r2SCAN+rVV10 run on C₁₀H₁₃BrO₄S (space group P1̄, no. 2) finished: electron DOS mass mde = 6.5 mₑ, conduction band effective density of states Nc at 300 K = 4.1e+20 per cm³, gap to the next-higher conduction band = 0.01 eV, effective mass of a hole (m*h) = 8.7 mₑ, m*_DOS,h = 7.1 mₑ, Nv at 300 K = 4.8e+20 per cm³
DFT-r2SCAN run on Cd2OSe (space group I-42d) finished: electron DOS mass mde = 0.069 mₑ, conduction band effective density of states Nc at 300 K = 4.5e+17 per cm³, gap to the next-higher conduction band = 3.35 eV, effective mass of a hole (m*h) = 1.0 mₑ, m*_DOS,h = 1.9 mₑ, Nv at 300 K = 6.5e+19 per cm³
r2SCAN+U run on silver uranium fluoride AgUF₆ (space group R3̄, no. 148) finished: electron DOS mass mde = 3.2 mₑ, conduction band effective density of states Nc at 300 K = 1.5e+20 per cm³, energy difference from the first conduction band to the next with the same spin = 0.07 eV, E_CBM(opposite spin) − E_CBM = 0.16 eV, effective mass of a hole (m*h) = 12 mₑ, m*_DOS,h = 19 mₑ
r2SCAN+rVV10 run on barium magnesium tin sulfide Ba₂MgSnS₅ (space group Cmc2₁, no. 36) finished: electron DOS mass mde = 0.32 mₑ, conduction band effective density of states Nc at 300 K = 4.5e+18 per cm³, gap to the next-higher conduction band = 0.70 eV, effective mass of a hole (m*h) = 2.8 mₑ, m*_DOS,h = 2.8 mₑ, Nv at 300 K = 1.2e+20 per cm³
r2SCAN+rVV10 run on potassium terbium erbium sulfide K₄Tb₃ErS₈ (space group R3̄m, no. 166) finished: electron DOS mass mde = 1.1 mₑ, conduction band effective density of states Nc at 300 K = 2.9e+19 per cm³, gap to the next-higher conduction band = 0.01 eV, effective mass of a hole (m*h) = 0.84 mₑ, m*_DOS,h = 1.7 mₑ, Nv at 300 K = 5.4e+19 per cm³
DFT-r2SCAN run on lithium yttrium zinc phosphide LiYZnP₂ (space group P3m1, no. 156) finished: electron DOS mass mde = 1.5 mₑ, conduction band effective density of states Nc at 300 K = 4.8e+19 per cm³, gap to the next-higher conduction band = 1.63 eV, effective mass of a hole (m*h) = 0.32 mₑ, m*_DOS,h = 0.61 mₑ, Nv at 300 K = 1.2e+19 per cm³
r2SCAN+rVV10 run on C₇H₁₅F₆N₂O₂P (space group P2₁, no. 4) finished: electron DOS mass mde = 7.7 mₑ, conduction band effective density of states Nc at 300 K = 5.4e+20 per cm³, gap to the next-higher conduction band = 0.00 eV, effective mass of a hole (m*h) = 3.0 mₑ, m*_DOS,h = 4.0 mₑ, Nv at 300 K = 2e+20 per cm³
DFT-r2SCAN run on lithium cobalt titanium selenide LiCoTiSe₃ (space group P2₁/m, no. 11) finished: electron DOS mass mde = 2.1 mₑ, conduction band effective density of states Nc at 300 K = 7.8e+19 per cm³, energy difference from the first conduction band to the next with the same spin = 0.03 eV, effective mass of a hole (m*h) = 1.4 mₑ, m*_DOS,h = 3.1 mₑ, Nv at 300 K = 1.3e+20 per cm³
r2SCAN+rVV10 run on Tl₂HfCl₄F₂ (space group C2/m, no. 12) finished: electron DOS mass mde = 1.6 mₑ, conduction band effective density of states Nc at 300 K = 5.2e+19 per cm³, gap to the next-higher conduction band = 0.91 eV, effective mass of a hole (m*h) = 1.8 mₑ, m*_DOS,h = 7.4 mₑ, Nv at 300 K = 5e+20 per cm³
DFT-r2SCAN run on intermetallic ScMgRhSn (space group F4̄3m, no. 216) finished: electron DOS mass mde = 4.1 mₑ, conduction band effective density of states Nc at 300 K = 2.1e+20 per cm³, gap to the next-higher conduction band = 1.34 eV, effective mass of a hole (m*h) = 0.46 mₑ, m*_DOS,h = 2.7 mₑ, Nv at 300 K = 1.1e+20 per cm³
r2SCAN+rVV10 run on calcium arsenide Ca₄As₃ (space group Pbam, no. 55) finished: electron DOS mass mde = 1.3 mₑ, conduction band effective density of states Nc at 300 K = 3.9e+19 per cm³, gap to the next-higher conduction band = 0.00 eV, effective mass of a hole (m*h) = 0.80 mₑ, m*_DOS,h = 0.90 mₑ, Nv at 300 K = 2.1e+19 per cm³
r2SCAN+rVV10 run on rubidium barium uranium sulfide Rb₂Ba₂US₆ (space group C2/m, no. 12) finished: electron DOS mass mde = 29 mₑ, conduction band effective density of states Nc at 300 K = 4e+21 per cm³, gap to the next-higher conduction band = 0.33 eV, effective mass of a hole (m*h) = 2.1 mₑ, m*_DOS,h = 3.8 mₑ, Nv at 300 K = 1.8e+20 per cm³
r2SCAN+U run on potassium chromium fluoride K₃CrF₆ (space group Fm3̄m, no. 225) finished: electron DOS mass mde = 6.0 mₑ, conduction band effective density of states Nc at 300 K = 3.7e+20 per cm³, energy difference from the first conduction band to the next with the same spin = 0.03 eV, E_CBM(opposite spin) − E_CBM = 0.69 eV, effective mass of a hole (m*h) = 23 mₑ, m*_DOS,h = 27 mₑ
DFT-r2SCAN run on KNH2SO3 (space group Pbcm) finished: electron DOS mass mde = 0.54 mₑ, conduction band effective density of states Nc at 300 K = 9.8e+18 per cm³, gap to the next-higher conduction band = 1.67 eV, effective mass of a hole (m*h) = 5.3 mₑ, m*_DOS,h = 5.7 mₑ, Nv at 300 K = 3.5e+20 per cm³
r2SCAN+rVV10 run on Tl3Bi2NpTe6 (space group C2/m) finished: electron DOS mass mde = 0.30 mₑ, conduction band effective density of states Nc at 300 K = 4.2e+18 per cm³, energy difference from the first conduction band to the next with the same spin = 0.28 eV, effective mass of a hole (m*h) = 0.85 mₑ, m*_DOS,h = 1.3 mₑ, Nv at 300 K = 3.6e+19 per cm³
r2SCAN+rVV10 run on GdH2Br (space group R-3m) finished: electron DOS mass mde = 4.8 mₑ, conduction band effective density of states Nc at 300 K = 2.7e+20 per cm³, energy difference from the first conduction band to the next with the same spin = 0.19 eV, effective mass of a hole (m*h) = 0.41 mₑ, m*_DOS,h = 0.95 mₑ, Nv at 300 K = 2.3e+19 per cm³